Q: What does rev-vdW-DF2 give for BH3 on the (111) surface of iridium precovered with 13.6 fluorine atoms per nm² (slab area 1.03 × 10⁻¹⁴ cm² per cell)?
A: The maximum B-H bond length within the adsorbate is 1.21 Å.